LDA run on w-GaN:La with La at 8.33% of cation sites, (0001) film, +1% epitaxial strain, one Ga₄₄La₄N₄₈ SQS supercell (remark: not checked against measurements) finished: static permittivity perpendicular to c (at fixed strain) = 11.67, static permittivity along c (at fixed strain) = 12.88
GGA-PBEsol run on w-Al₀.₈₃Sc₀.₁₇N:In with In at 4.17% of cation sites, fully relaxed, single Al₃₈Sc₈In₂N₄₈ SQS finished: static permittivity perpendicular to c (at fixed strain) = 9.33, static permittivity along c (at fixed strain) = 11.62